Calculated properties

CuRhTi in C2/c, #15, +4.5% biaxial strain parallel to (010) / BLYP / density of states within about 0.2 eV of the Fermi energy 0.629 states/eV per atom / strain energy 46.96 meV per atom / average in-plane stress (tensile positive) 10.42 GPa
SnV2 in I4/mmm, #139 / GAM / density of states within about 0.2 eV of the Fermi energy 0.721 states/eV per atom / Fermi velocity averaged over the Fermi surface 3.255 10⁵ m/s
FeSi-type AlPt / r2SCAN+rVV10 / density of states within about 0.2 eV of the Fermi energy 0.193 states/eV per atom
CdNi4Sc in F-43m, #216 / r²SCAN / density of states within about 0.2 eV of the Fermi energy 0.623 states/eV per atom